A native O interstitial in K2O2Zn [Ibam] was studied in r2SCAN, where its binding energy of a single interstitial O atom equals 0.19 eV, its V(host + one O atom) − V(host) equals 13.9 Å³ and its M_tot(host cell + one O atom) − M_tot(host cell) equals 0.00 μ_B.
WS2–25% MoS2 solid solution with 10^20.5 cm⁻³ Nb doping, grown at 1100 °C (anion share 0.92) was studied in our DFT code (r2SCAN), where its base-10 logarithm of the hole concentration per cm³ equals 20.50, its acceptor ionization energy equals 0.107 eV and its supersaturation Δμ equals -0.254 eV.
CaNaO9Sb3 [R-3] was studied in PBEsol, where its cell volume per atom equals 13.3 Å³ per atom.
As6Hg5In5Se4 [C2] was studied in PBE, where its magnetic moment per atom equals 0.00 μB per atom.
Within r2SCAN+rVV10, the (100) surface of aluminium arsenate (AlAsO4) [I41md] is found to have a surface energy per unit area of 1.30 J m⁻².
the CsNaP4Pd4 (001) surface [P4/mmm] was studied in r2SCAN, where its surface energy per unit area equals 0.33 J m⁻².
B2 iron rhodium was studied in r2SCAN+rVV10, where its E_form equals -0.22 eV atom⁻¹.
the I4InLu (100) surface [C2/m] was studied in r2SCAN+rVV10, where its VBM depth below vacuum (semi-local functional) equals 5.37 eV and its electron affinity (semilocal DFT) equals 3.80 eV.
Al19Cu11Mg3Te37 [P1] was studied in r2SCAN, where its cell volume per atom equals 29.3 Å³ per atom.
demicheleite-(Cl) (BiSCl) [Pnma] was studied in r2SCAN+rVV10, where its theoretical density equals 5.81 g cm⁻³, its formation energy ΔEcp relative to the most competing phases equals 14 meV atom⁻¹ and its cohesive energy (E_coh) equals 3.13 eV atom⁻¹. In the lab, it shows a density of 6.04 g/cm³ (298 K, X-ray).
20 µm of 3C-BP, doped to 2e15 cm⁻³ was studied in Quantum ESPRESSO (PBE) (remark: an upper limit), where its tunneling current density at breakdown (log10) equals -20 A/cm².
sodium trisilicate (Na2Si3O7) [C2/c] was studied in DD-r2SCANH, where its calculated bandgap equals 9.15 eV.
Within PBE, the GeS2Th3 (110) surface [I4/mmm] is found to have a work function Φ of 2.86 eV.
GaAs doped to 10^19.2 cm⁻³ with zinc, grown at 720 °C in 10^−1 bar of hydrogen with the anion chemical potential a fraction 0.75 of the way from the anion-poor to the anion-rich limit, and subsequently annealed at 550 °C was studied in VASP (PBEsol), where its base-10 logarithm of the hole concentration per cm³ equals 19.20, its acceptor ionization energy equals 0.0212 eV, its log₁₀ of the charge carried by compensating defects in e per cm³ equals 14.67 and its supersaturation Δμ equals -0.718 eV.
Within G₀W₀@r2SCAN, magnesium selenite (MgSeO3) [R-3] is found to have a calculated QP gap at the G0W0 level of 6.82 eV.
Within PBE, Cu2S2Tl [I4/mmm] is found to have a magnetic moment per atom of 0.00 μB per atom.
Within optB86b-vdW, gallium antimonate (GaSbO4) [P-421m] is found to have a magnetic moment per atom of 0.00 μB per atom.
RhIrP [F-43m] was studied in r2SCAN, where its magnetic moment per atom equals 0.00 μB per atom.
Within ΔSCF with r2SCAN (spin-purified singlet), hBN with C on B(0,-1) B(1,1) N(-1,-2) N(0,0) and O on N(-1,0) and Be on B(-1,0) is found to have a ZPL position of 3.383 eV.
Within r2SCAN+rVV10, IrPt2Sb2Y5 [Cmcm] is found to have an E_form of -1.16 eV atom⁻¹.
BiLa2O2 [I4/mmm] was studied in r2SCAN, where its magnetic moment per atom equals 0.00 μB per atom.
F4LiNi [C2/m] was studied in r2SCAN, where its magnetic moment per atom equals 0.00 μB per atom.
CuGaRh2 [Fm-3m] was studied in r2SCAN, where its magnetic moment per atom equals 0.00 μB per atom.
Within RPBE, the CuLaSn (11-20) surface [P63/mmc] is found to have an energy of hydrogen adsorption with the revised Perdew–Burke–Ernzerhof (RPBE) functional of -0.45 eV.